DFT results

LDA on r2SCAN+rVV10 geometries gives a free-standing (110) film of 4 cation layers cut from rutile (P42/mnm) TiO2 (2×1 cell, with 2 × (O added as a peroxide) on each face per 38 Å² cell) (remark: not checked against measurements) a γ_surf (mean of both faces, relative to the crystal and free O2 at 0 K) of 1.08 J/m², an E_ads per O bound as peroxide (vs. bare film + O2, negative if favorable) of 0.375 eV and a size of the vacuum-level shift from one face to the other of 0.00 eV.
DD-r2SCAN gives Ir on Hf's site in monoclinic HfO2 (P21/c) (net spin 0 μB at charge -1 and 1 μB at charge -2) (remark: a lower electronic state was found; one charge is never the lowest (negative U); one vibration describes it poorly; the host also self-traps holes; from an extrapolated curve; such barriers missed their lab check, and real ones can be far lower) a classical hole capture barrier at charge -2 from the configuration coordinate diagram of 1.73 eV.
r2SCAN+rVV10//rev-vdW-DF2 predicts that the CH3CH2C(O)CCCHCHCH adsorbate on Mo(321) (remark: the same calculation in rev-vdW-DF2 missed its lab check) has a formation energy relative to CH4(g), H2O(g) and H2(g) of 5.53 eV.
r2SCAN on PBEsol geometries gives Si randomly substituted for Mo in trimolybdenum silicide (Pm-3n, no. 223) (16% of Mo sites, equivalent to 12.0 per 100 total lattice sites) an electronic density of states at the Fermi energy, N(EF) of 0.50 states/(eV atom).
DFT-r2SCAN gives an O atom (bonded to 2 In and 1 Ga; to 2 In, 1 Ga and 1 Zn without the defect; 2.83 Å from the defect) at an O vacancy (charge 0; the missing O was bonded to 1 In, 1 Ga and 2 Zn; nearest metals In at 1.7 Å, Ga at 1.7 Å, Zn at 2.4 Å, Zn at 2.8 Å and In at 3.6 Å) in glassy InGaZnO4 (remark: not checked against measurements; a learned potential made the glass; with the core hole its sign may differ) an initial-state O 1s core-level binding energy shift relative to the O average in the defect-free film of -0.47 eV and an initial-state oxygen 1s core-electron binding energy minus that of the same atom without the defect of -0.33 eV.
r2SCAN + harmonic transition-state theory gives H migration by the interstitial mechanism in MoP (P-6m2) (no tunneling, in the slowest direction, within the (001) plane) (remark: not checked against measurements) a log₁₀[D(100 °C)/(m² s⁻¹)] of -29.5, a log₁₀[D(400 °C)/(m² s⁻¹)] of -18.9, a log₁₀[D(800 °C)/(m² s⁻¹)] of -14.0, a diffusion Ea (local Arrhenius slope, 400 °C) of 1.76 eV and a log10 D0 (D0 in m²/s, T = 400 °C) of -5.7.
LDA on r2SCAN geometries predicts that the intrinsic SF on (111) in cadmium telluride (F-43m, no. 216) (εzz = +3% (z ∥ plane normal), enthalpy at the corresponding fixed σzz) has an electron potential energy discontinuity at the fault, positive if higher on the cation-face side of -0.002 eV.
DFT-PBEsol gives the Mn_Ti defect in δ-titanium nitride (remark: not checked against measurements) a solute local moment of 3.1 Bohr magnetons, a change in total magnetic moment due to the defect of 3.5 Bohr magnetons, a strain derivative of the formation energy under tensile biaxial strain in the (001) plane of 10 meV/% and a ∂E_form/∂ε for [100] uniaxial loading with free lateral relaxation, tensile strain positive of 4 meV/%.
DFT-r2SCAN predicts that an O atom (bonded to 1 In and 3 Zn; 3.78 Å from the defect) at an O vacancy (charge 0; the missing O was bonded to 2 In and 1 Zn; nearest metals In at 1.7 Å, Zn at 1.8 Å, In at 1.9 Å, In at 3.3 Å and Zn at 3.3 Å) in In-Ga-Zn oxide (amorphous, 3:1:1 metal atomic ratio) (remark: such values missed their lab check; a learned potential made the glass; it may ionize in a larger cell; includes a lasting rearrangement of the glass; the sign means little, as η is near 1) has a ¹⁷O quadrupolar coupling constant C_Q of 2.49 MHz and a quadrupolar asymmetry of 0.97.
LAK on r2SCAN geometries predicts that an O atom (bonded to 4 Zn at 1.94 to 2.03 Å) in amorphous Ga-Zn oxide (Ga:Zn = 1:5) (defect-free, quenched sample 1) (remark: such values missed their lab check; a learned potential made the glass) has a ¹⁷O quadrupolar coupling constant C_Q of -1.91 MHz.
PBEsol (partly with r2SCAN force constants) + T-matrix gives Ca on C's site in 3C-SiC (F-43m) (charge +3, 1 unpaired electron, Ca relaxed off the site) (remark: not checked against measurements; the defect's scattering is probably a little low; a weak resonance can come from the cell's size; leaves out scattering by the defect's spin or reorientation; from a small supercell, whose images affect the defect strongly) a resonance frequency for phonon scattering of 3.3 THz.
RPBE//r2SCAN+rVV10 gives the etch step (*Si)2(*SiH)Si(OH) + H2O(g) + H2O(g) → (*Si)(*SiH)Si(OH)2 + *SiH + H2O(g) (H2O breaking the Si-Si back bond, with a second H2O as the proton's relay) on Si(100)-(2×1) with one OH and one H on each dimer, all OH on the same side of the dimer row (lateral cell area of 1.18 nm²) (remark: not checked against measurements) an E_coads of both molecules before reaction (negative if bound) of -0.54 eV, an overall reaction energy, separated reactants to separated products of 0.19 eV, a minimum ΔE_rxn over the sites sampled (separated reactants → separated products) of 0.08 eV and a ΔE_rxn (separated reactants → adsorbed products, before desorption) of 0.18 eV.
optB86b-vdW predicts that a stack of α-In2Se3 (fourfold side down), α-In2Se3 (fourfold side up) and α-In2Se3 (fourfold side down) (bottom to top) in AbBcA BcAaB AbBcA stacking (atomic planes listed from the bottom, A/B/C for anions and a/b/c for cations) (remark: not checked against measurements) has a lattice constant set equal to that of the freestanding monolayer of 4.047 Å, an interlayer binding energy per interface of 19.60 meV/Å^2, a Δφ (electrostatic potential in vacuum, above minus below) of -1177.4 mV and a perpendicular 2D polarization P⊥ (positive from bottom to top) of -10.425 pC/m.
HSE06-D3(BJ)//r2SCAN+rVV10 predicts that the etch step (*O)2SiCl2 + HF(g) → (*O)SiCl2F + *OH (HF breaking the Si-O back bond; once the site has reacted with 1 HCl) on α-cristobalite SiO2(101) slab terminated by 4.9 single Si–OH groups per nm² of surface (periodic slab with a lateral area of 1.63 nm²) (remark: not checked against measurements) has an adsorption energy ΔE_ads of the unreacted species (more negative = more strongly bound) of -0.59 eV, an energy change on forming the product from the separated reactants of 0.07 eV and an E(product) − E(separated reactants) at the best site found of -0.43 eV.
r2SCAN-D4//ωB97X-D3(BJ) predicts that the insertion reaction InCl3 + SiH2 → In(SiH2Cl)Cl2 in the gas phase has a ΔH_rxn at 298 K of -275.7 kJ mol⁻¹.
PBE0-D3(BJ)//ωB97X-D3(BJ) gives the gas-phase reaction e + RuBr2(CO)4 → CO⁺ + RuBr2(CO)3 + 2e (remark: not checked against measurements) a 0 K thermochemical threshold energy of 15.25 eV.